DFT-HSE06 gives Sc on Hf's site in monoclinic HfO2 (P21/c) (charge 0, spin 1/2, about C1 symmetry, nucleus: Hf with 7 O at 2.04 to 2.23 Å, 2.23 Å from the atom with the most spin) (remark: a lower, rearranged state exists; the isotropic part lacks core polarization) an isotropic ¹⁷⁷Hf hyperfine coupling a of -14.5 MHz and an axial ¹⁷⁷Hf hyperfine coupling b (A∥ = a + 2b) of -0.68 MHz.